Simulation summary

According to HSE06, lead zirconium oxide in P4mm has a calculated minimum vertical band gap of 3.716 eV.
According to r²SCAN, ordered ZnSe0.8Te0.2 in I-4m2 has a calculated minimum vertical band gap of 1.578 eV.
At the r²SCAN level, SnAl2HfO6 in P4/mmm shows a conduction-band effective mass of 0.54 m_0.
At the PBEsol level, Mg2Co3Fe3C2 in P-4m2 shows a V/N of 10.6 Å^3/atom.
At the HSEsol level, Ba2TiSnO6 in Amm2 (+2.4% uniaxial strain along [001], other dimensions held) shows a calculated minimum vertical band gap of 4.020 eV.
According to HSEsol, a nanosheet of W2MoTe6 has an electron affinity (EA) of 3.49 eV.
At the AM05 level, Co7Cu in C2/m shows a net magnetic moment μ of 1.41 μB per atom.
According to PET-OMAD-S (machine-learned potential), ordered Ga0.5Al1.5O3 in Pm ((001) in-plane biaxial strain of +1.6%) has a ΔE vs. the undeformed cell of 7.652 meV atom⁻¹ and a mean biaxial stress (tension positive) of 7.835 GPa.
At the PET-OMat-S (machine-learned potential) level, InAl2P2As in I-4m2 (fixed InGa2P2As cell) shows a G_Hill of 38.38 GPa, an E_Hill of 96.70 GPa, a c11 of 126.5 GPa, a c12 of 26.19 GPa, a c13 of 49.30 GPa and a c33 of 101.2 GPa.
According to PBE+D3(BJ), ordered W0.25Mo0.75S2 in P-6m2 has a conduction-band effective mass of 0.58 m_0.
According to PET-OMat-S (machine-learned potential), Li7Mg in P-6m2 has a formation enthalpy of -0.02 eV per atom.
At the PBEsol level, ZrNbN2 in P4/mmm shows a formation enthalpy of -1.57 eV per atom.